formula & space group & system & method & κ_lat (a axis) [W/m-K] & κL,b [W/m-K] & lattice thermal conductivity κl in the c direction [W/m-K] \\
\hline
stillwellite-type BGeLaO5 & P3_1, #144 & at 300 K & DFT-r2SCAN & 2.7 & 2.7 & 4.8 \\